First-principles data

rev-vdW-DF2 predicts that the loss of one H atom from adsorbed CH3OH to the Ru(0001) surface, leaving CH3O* and H*, at a C2H5 precoverage of 5.9 per nm² (periodic surface cell of 1.02 square nanometres) has an O–H distance in the transition state, breaking bond of 1.42 angstrom, an imaginary frequency of the transition state (magnitude, rigid slab) of 1114 cm^-1, a q_ads(TS), net Bader charge of -0.40 e and a zero-point energy correction to the forward activation energy of -0.20 eV. r²SCAN ΔSCF on r²SCAN+rVV10 geometries gives a surface Ga atom (bonded to 3 N, and to O of the adsorbate; 0.1 Å below the adsorbate-free surface's top heavy atom; one of 2 alike) beside reacted H2O2 (split into HO2 (on Ga) and H (on N)) on bare GaN(10-10) (coverage 1.01 per nm²) (remark: its lab check passed, but had no case like this; other products may be lower) a Ga 2p3/2 relative binding energy (substrate line set to zero) of 0.39 eV, a ΔBE_initial(Ga 2p3/2) vs. substrate peak of 0.18 eV and a core-hole screening contribution to the Ga 2p3/2 BE shift relative to the substrate signal of 0.21 eV. r²SCAN predicts that zinc blende Zn0.67Mg0.33O doped with 4.17% Ca on the cation sites (zero stress, one Zn30Mg16Ca2O48 special quasirandom structure (SQS)) (remark: not checked against measurements) has an a-axis lattice constant of 4.578 angstrom. rev-vdW-DF2 gives the reaction 5 Mo(C6H6)2(g) + 3 SiH4(g) → Mo5Si3(s) + 10 C6H6(g) + 6 H2(g) (remark: this method missed its lab check, putting depositions too far uphill) a reaction energy from total electronic energies of -11.02 eV, a free energy change of the reaction at 200 °C, 1 bar of each gas of -16.39 eV, a free energy change of the reaction at 300 °C, 1 bar of each gas of -17.48 eV and a free energy change of the reaction at 400 °C, 1 bar of each gas of -18.57 eV. r²SCAN+rVV10 predicts that the removal of one surface atom as NiO(g) on initially bare NiSi(010), in the setting Pnma, whose b is the shortest axis, after adsorbing 10.6 O per nm² (1.13 nm² cell) (remark: not checked against measurements; a rebuilt layer, which a real surface needn't reach; an upper bound; the starting surface has a lower form) has a ΔE_removal at the most favorable site found, with any ligands drawn from the surface of 8.62 eV. binary-encounter-Bethe (BEB) theory on G0W0 levels//ωB97X-D3(BJ) predicts that gaseous GaH(OH2) (name: aquahydridogallium) (remark: not checked against measurements) has an electron-impact total ionization cross section (TICS) at 50 eV of 6.84 Å², an electron-impact total ionization cross section (TICS) at 70 eV of 7.05 Å², an electron-impact total ionization cross section (TICS) at 100 eV of 6.80 Å², an electron-impact total ionization cross section (TICS) at 200 eV of 5.53 Å², an electron-impact total ionization cross section (TICS) at 500 eV of 3.48 Å² and an electron-impact total ionization cross section (TICS) at 1000 eV of 2.21 Å². r²SCAN on r²SCAN+rVV10 geometries predicts that the reaction Na-O + NH3 → Na-NH2 + H-O of one molecule with one Na-O bond in non-crystalline Na2Si2O5 (at a single 2.2 Å bond chosen to give a low transition state and a low product, with the attacked Na bonded to 3 O and the departing O bonded to 1 Si and 2 Na at 87° and 145° to the bond) (remark: not checked against measurements; a learned potential made the glass; other bonds change too; the search is unsure in glasses with a metal; includes a lasting rearrangement of the glass) has an initial-state energy (molecule next to the bond) referenced to the free gas and the bare glass of -0.42 eV. HSE06 on r²SCAN geometries gives orthorhombic Pmc2₁ MgZnO2 with Mo at 1.3×10²¹ cm⁻³ on 6.25% of Mg sites (ordered alloy, periodic array of neutral dopants, at the undoped r2SCAN lattice, site symmetry 1, no spin-orbit coupling) (remark: not checked against measurements; another form is close in energy, and other methods may prefer it) a host-core-aligned shift of the valence band maximum (VBM) with doping of -0.072 eV, a fraction of spectral weight preserved at the valence band edge of 90 %, a Mo-projected weight of the valence-band edge of 0.5 %, an EC(doped) − EC(undoped) with the host cores aligned of -0.199 eV, a fraction of spectral weight preserved at the conduction band edge of 88 % and a Mo contribution to the conduction band minimum of 8.2 %. r²SCAN+rVV10//rev-vdW-DF2 gives Rh(acac)(CO)2 adsorbed on O-precovered Rh(211) (7.9 O/nm²) (1.78 nm² cell, acac: acetylacetonate) (remark: the same calculation in rev-vdW-DF2 missed its lab check on clean surfaces; the surface itself rearranges; an adsorbed state may be short-lived; the slab's lower magnetic state isn't used; it binds differently on the clean surface) a coverage-induced change in adsorption energy from the clean surface (positive if weaker) of 2.74 eV. r²SCAN gives a Ga atom (bonded to 4 O; 3.83 Å from the defect) at an O vacancy (charge +2; the missing O was bonded to 1 Ga and 3 Zn; nearest metals Zn at 2.2 Å, Zn at 2.3 Å, Zn at 2.3 Å, Ga at 2.7 Å and Zn at 3.2 Å) in amorphous indium gallium zinc oxide with an atomic ratio of In:Ga:Zn = 1:1:2 (remark: not checked against measurements; a learned potential made the glass; without the cell's charged background, about 0.2 eV higher per unit of positive charge; with the core hole its sign may differ) an initial-state Ga 1s core-level binding energy shift relative to the Ga average in the defect-free film of 0.16 eV and a Ga 1s BE shift (initial state only, same atom, defective minus pristine) of 0.18 eV. HSE06 gives a C atom (bonded to 1 H at 1.07 Å and 3 Si at 1.82 to 1.85 Å; bonded to the added H; 1.5 Å into the 4H-SiC from the interface at the Si face (0001) of 4H-SiC) at a regular C-C bond with added 2 H (charge 0; 0.6 Å into the 4H-SiC from the interface at the Si face (0001) of 4H-SiC) in a stack of SiO2 on the polar faces of 4H-SiC (model 4) (remark: one small model of the interface; the named bond stays whole, and another breaks) an IAO partial charge on C in the ground state of -1.06 e. r²SCAN predicts that a Ga atom (bonded to 4 O; 3.85 Å from the defect) at an O vacancy holding one H (charge +1; as H on metal; the missing O was bonded to 3 In and 1 Ga; nearest metals Ga at 1.9 Å, In at 2.1 Å, In at 2.3 Å, In at 2.7 Å and In at 3.6 Å) in amorphous In-Ga oxide (In:Ga = 1:2) (remark: not checked against measurements; a learned potential made the glass; without the cell's charged background, about 0.2 eV higher per unit of positive charge; with the core hole its sign may differ) has an initial-state Ga 1s core-level binding energy shift relative to the Ga average in the defect-free film of 0.02 eV and a Ga 1s BE shift (initial state only, same atom, defective minus pristine) of 0.11 eV. rev-vdW-DF2 gives atomic hydrogen incorporated interstitially just below the (110)-oriented W surface (weakest-bound H at 10.5 atoms/nm² (6/cell), most stable site at 2.15–4.3 Å depth, others still adsorbed) a largest shift in a host atom's position caused by all hydrogen atoms in the cell of 0.11 angstrom and a substrate deformation energy per supercell caused by all its H atoms of 0.29 eV. r²SCAN+rVV10 predicts that a C atom (in C2H3O2; bonded to 3 H and C) of reacted acetic acid (split into C2H3O2 (on C) and H (on C)) on unpassivated diamond (100) 2×1 with symmetric dimers (surface concentration Γ = 0.99 nm⁻²) (remark: other products may be lower) has an interatomic distance between bonded C and H atoms of 1.09 angstrom, a r(C-C) of 1.49 angstrom and a height z (z = 0 at the top heavy atom of the adsorbate-free surface) of 2.6 angstrom. PBE0-D3(BJ) on r²SCAN+rVV10 geometries predicts that the reaction S-S + HCl → S-Cl + H-S of one molecule with one S-S bond in non-crystalline GeS2 (at one 2.06 Å bond picked for a low product, with the attacked S bonded to 1 S and 1 Ge, and the leaving S to 1 S and 1 Ge at an angle of 114° to the bond) (remark: a learned potential made the glass) has a calculated Eg (Γ point, unreacted cell without the molecule) of 2.72 eV, a calculated supercell band gap at Γ with the unreacted molecule nearby of 2.74 eV, a calculated Eg(Γ) at the transition state of 2.12 eV and a calculated zone-centre energy gap of the cell at the product geometry of 2.71 eV. r²SCAN+rVV10 predicts that the etch step (*Ge)2(*GeH)Ge• + CH2F2(g) → (*Ge)2(*GeH)GeF + CH2F(g) (the dangling bond taking F from CH2F2) on (2×1) Ge(100) with one hydrogen atom chemisorbed on each atom of the surface dimers (lateral cell size: 1.28 nm²) has an interatomic distance between the newly bonded Ge and F atoms in the product of 1.77 angstrom. r²SCAN+rVV10 predicts that the etch step (*Si)2GeCl2 → the surface without it + GeCl2(g) (GeCl2 leaving; once the site has reacted with 1 HCl) on Si0.5Ge0.5(100)(2×1) with two Cl per dimer (one on each atom) (at the Ge that starts bonded to Cl at 2.17, Cl at 2.19, Si at 2.41 and Si at 2.43 Å, whose 2.43 Å bond breaks, whose 2.41 Å bond breaks, 1.22 nm² cell) (remark: includes the strain of a crowded layer; one random arrangement of the alloy) has an outward surface dipole change per cell from before to after the step, with any gas-phase product removed of 0.07 e Å. RPBE at r²SCAN's lattice predicts that the Si-O pair (Si(Ga)–O(As)) in zincblende GaAs (F-43m) (charge +2, Cs symmetry, local vibrational mode: the 3rd highest of 4) has a vibrational wavenumber in the harmonic approximation using a cell with 64 sites and a single k point of 385 cm^-1. r²SCAN predicts that an In atom (bonded to 6 O; 3.95 Å from the defect) at an O vacancy holding one H (charge +1; as H on metal; the missing O was bonded to 2 In and 2 Zn; nearest metals Zn at 1.8 Å, In at 2.2 Å, In at 2.2 Å, Zn at 2.9 Å and Zn at 3.5 Å) in amorphous indium gallium zinc oxide with an atomic ratio of In:Ga:Zn = 5:1:3 (remark: not checked against measurements; a learned potential made the glass; without the cell's charged background, about 0.2 eV higher per unit of positive charge; with the core hole its sign may differ) has an initial-state In 1s core-level binding energy shift relative to the In average in the defect-free film of -0.07 eV and an In 1s BE shift (initial state only, same atom, defective minus pristine) of -0.04 eV. ωB97M-V//r²SCAN+rVV10 predicts that the reaction H2(g) + Cl* → H* + HCl(g) (exchange with a surface group; the molecule's H atom bonds to the surface group's Cl atom, and the rest of the molecule stays on the surface) at a surface In atom on otherwise clean InP(001)-2×4 with mixed dimers (a neighbouring P bears H, 2.77 nm² cell) (remark: not checked against measurements) has an E_ads before reaction (negative = bound) of -0.09 eV, a reaction energy from separated reactants to separated products of 1.15 eV, an energy of the adsorbed products relative to the separated reactants, before desorption of 0.95 eV and an E_des (product) of 0.21 eV. HSE06 gives the Mg-Mg pair (Mg(Al)–Mg(Al)) in θ-Al2O3 (C2/m) (charge +1, spin 3/2, on the Al site with 4 O at a mean 1.77 Å and the Al site with 6 O at a mean 1.93 Å, about C1 symmetry, nucleus: O with 3 Al at 1.78 to 1.96 Å, 4.84 Å from the atom with the most spin) a ¹⁷O A_iso of -14.9 MHz, an A_dip(¹⁷O) (A∥ = A_iso + 2A_dip) of -13.6 MHz, a ¹⁷O NQCC of -1.26 MHz, an electric field gradient asymmetry parameter of 0.65, a Voronoi atomic spin population ρ of 0.237 electrons and a PAW-sphere s spin population of the atom of 0.007 electrons. RPBE on rescaled r²SCAN geometries gives one Ar atom captured by the N monovacancy in WN (Pm-3m) (remark: not checked against measurements; the lowest interstitial has a host atom off its site, which may take a high barrier to reach; in the undisturbed crystal it would dissolve less, bind to vacancies much more strongly and perhaps move faster; the small cell strains the interstitial, raising its energy) a log₁₀(N_vac/N_host) for a trapped Ar fraction of 0.5 at T = 100 °C of -47.4, a log₁₀(N_vac/N_host) for a trapped Ar fraction of 0.5 at T = 400 °C of -26.0 and a log₁₀(N_vac/N_host) for a trapped Ar fraction of 0.5 at T = 800 °C of -16.1. optB88-vdW//rev-vdW-DF2 gives the reaction MoH2Cp2* → MoHCp2* + H* on Mo(110) (remark: the same calculation in rev-vdW-DF2 missed its lab check; it probably has a faster way to split) an apparent activation energy relative to the gas-phase reactant of -4.28 eV. r²SCAN with half a core hole gives an O atom (neighbours Ga at 1.84 Å (which has 3 O), Zn at 1.86 Å (3 O), Zn at 1.93 Å (4 O); 2.34 Å from the defect) at an O vacancy (charge 0; the missing O was bonded to 2 Ga and 1 Zn; nearest metals Ga at 1.5 Å, Ga at 1.6 Å, Zn at 2.4 Å, Zn at 3.1 Å and Ga at 3.2 Å) in amorphous Ga-Zn-O with Ga:Zn = 2:1 (spectral broadening 1 eV, measured ZnO peak used as the energy calibration standard) (remark: not checked against measurements; a learned potential made the glass) an O K-edge absorption intensity at the top of peak 1 of 2 (as a cross section) of 1.06 Mb and an O K-edge absorption cross section at the 2nd of 2 peaks of 0.66 Mb.